First-principles data

We ran r2SCAN on a Ga atom (bonded to 5 O; 3.48 Å from the defect) at an O vacancy holding one H (charge +1; as H on metal; the missing O was bonded to 1 In, 2 Ga and 1 Zn; nearest metals Ga at 1.9 Å, Zn at 2.1 Å, In at 2.3 Å, Ga at 2.5 Å and Ga at 2.9 Å) in InGaZnO4 in the amorphous state (remark: such values missed their lab check; a learned potential made the glass) and found that its ⁷¹Ga QCC (C_Q) is -13.3 MHz and its asymmetry parameter of the nuclear quadrupole interaction is 0.73.